DFT results

We ran harmonic transition-state theory on optB88-vdW//rev-vdW-DF2 on the reaction HI* + Cl* → HCl* + I* on Mo(110) precovered with 8.9 Cl per nm² (A = 1.12 nm²) (remark: the same calculation in rev-vdW-DF2 missed its lab check on clean surfaces' barriers; the layer rearranges into a higher form than its reference, and a lower one may exist) and found that its log10 of the backward rate constant in site⁻¹ s⁻¹ at 300 °C and unit coverages is 4.7. We ran harmonic transition-state theory on rev-vdW-DF2 on the reaction RuO(CH2CHCHCH2)* → RuO* + CH2CHCHCH2* on Ru(10-15) (remark: this method missed its lab check on barriers; the path may not begin at the reactant's pose; no saddle, as the path falls straight to the products) and found that its log10 of the backward rate constant in site⁻¹ s⁻¹ at 300 °C and unit coverages is 5.6. When cleavage of bromine from surface-bound AlBrI3, with AlI3 and Br both staying adsorbed, on Al3Ta(110) terminated by aluminum is calculated with harmonic transition-state theory on r2SCAN+rVV10//rev-vdW-DF2 (remark: the same calculation in rev-vdW-DF2 missed its lab check on barriers), the log10 of the backward rate constant in site⁻¹ s⁻¹ at 300 °C and unit coverages is 5.1. When the reaction Cu(C2H5)* → Cu* + C2H5* on Al-terminated θ-CuAl2(001) is calculated with harmonic transition-state theory on RPBE//rev-vdW-DF2 (remark: the surface itself rearranges), the log10 of the backward rate constant in site⁻¹ s⁻¹ at 300 °C and unit coverages is 8.8.